DFT results

crystal & symmetry & case & theory & remark & result \\
\hline
W$_2$MoSi$_6$ & Fmmm, No. 69 & - & BLYP & - & density of states within about 0.4 eV of the Fermi level 0.135 states/eV per atom \\
ordered W$_{0.5}$Mo$_{0.5}$SeTe & Pm, No. 6 & - & r2SCAN+rVV10 & doubtful: the average over energy may be far from the value at the Fermi level itself, and can even change the other way & density of states within about 0.4 eV of the Fermi level 0.250 states/eV per atom \\
ordered Sn$_{0.25}$Ge$_{0.75}$ & P3m1, No. 156 & - & LDA & doubtful & density of states within about 0.4 eV of the Fermi level 0.148 states/eV per atom \\
RuAl & P4/mmm & under +3% of biaxial strain in the (001) plane & LDA & - & density of states within about 0.4 eV of the Fermi level 0.754 states/eV per atom \\
NbSSe & - & atomically thin sheet & r2SCAN & doubtful & density of states within about 0.4 eV of the Fermi level 0.682 states/eV per atom \\
RuIr$_6$ & C2/m, No. 12 & - & PW91 & - & density of states within about 0.4 eV of the Fermi level 0.911 states/eV per atom \\
Au (gold) & Fm$\bar{3}$m, No. 225 & - & PBEsol & - & density of states within about 0.4 eV of the Fermi level 0.323 states/eV per atom \\
Sc$_3$V$_3$Tl$_2$C$_2$ & P$\bar{4}$m2, No. 115 & - & PBE & - & density of states within about 0.4 eV of the Fermi level 0.638 states/eV per atom; spin polarisation near the Fermi level 4.50 %; largest spin moment on one atom 1.026 μB \\
Ti3CN2 & I4/mmm & - & PBEsol & - & density of states within about 0.4 eV of the Fermi level 0.332 states/eV per atom \\
HfVTi$_2$Si$_8$ & Cm, No. 8 & - & r2SCAN & - & density of states within about 0.4 eV of the Fermi level 0.351 states/eV per atom; energy of mixing from HfTiSi4 and VTiSi4 in the C2/m structure 10.28 meV/atom \\
In2CO & P3m1 & - & PBEsol & - & density of states within about 0.4 eV of the Fermi level 0.175 states/eV per atom \\
WN & P63mc & (10-10) surface, 7.6 Å film & rev-vdW-DF2 & - & density of states within about 0.4 eV of the Fermi level 0.573 states/eV per atom \\
TiMoCoAl5 & P4/mmm & - & LDA & - & density of states within about 0.4 eV of the Fermi level 0.749 states/eV per atom \\
TaNb2N3 & P-6m2 & O substituting for N (next to 6 Nb), 16.7% O & TPSS & doubtful & density of states within about 0.4 eV of the Fermi level 0.241 states/eV per atom \\
InGaAsBi & Pmm2, No. 25 & neutral bismuth vacancy, under +2.4% of biaxial strain in the (100) plane ({100} on the underlying tetragonal axes), 32-atom cell & RPBE & - & density of states within about 0.4 eV of the Fermi level 0.195 states/eV per atom \\
ordered W$_{0.5}$Mo$_{0.5}$Ge$_{0.5}$Si$_{1.5}$ & P4mm, No. 99 & zinc incorporated on the silicon sublattice (next to 4 Ge, 4 Mo, 1 Si and 1 W), under +2% of biaxial strain in the (001) plane, 8.33% Zn & LDA & - & density of states within about 0.4 eV of the Fermi level 0.269 states/eV per atom \\
HfTa$_2$MoW$_2$C$_6$ & Pm, No. 6 & - & PBE & - & density of states within about 0.4 eV of the Fermi level 0.378 states/eV per atom \\
ordered TiSi$_{0.5}$Ge$_{0.5}$ & Pmmm, No. 47 & neutral silicon vacancy, 32-atom cell & PBE & - & density of states within about 0.4 eV of the Fermi level 0.693 states/eV per atom \\
TiP-type hafnium monophosphide & - & carbon incorporated on the phosphorus sublattice (site 2 of 2), 1 in 16 & r2SCAN & - & density of states within about 0.4 eV of the Fermi level 0.256 states/eV per atom \\
Ta2NbGe6 & C222 & W substituting for Ta, 1 in 8 & PBE & - & density of states within about 0.4 eV of the Fermi level 0.350 states/eV per atom \\
SbNbS$_4$ & P$\bar{6}$m2, No. 187 & tungsten incorporated on the niobium sublattice, 25% W & PBE+D3(BJ) & doubtful & density of states within about 0.4 eV of the Fermi level 0.479 states/eV per atom \\
Ge$_3$Si$_2$C$_3$ & P3m1, No. 156 & neutral oxygen interstitial defect, 32-atom cell & PBEsol & - & density of states within about 0.4 eV of the Fermi level 0.121 states/eV per atom \\
La$_5$Sb$_3$ & P6$_3$/mcm, No. 193 & neutral antimony vacancy, 32-atom cell & r2SCAN & - & density of states within about 0.4 eV of the Fermi level 1.026 states/eV per atom \\
Nb$_2$SiN & P4/mmm, No. 123 & - & revPBE & - & density of states within about 0.4 eV of the Fermi level 0.610 states/eV per atom \\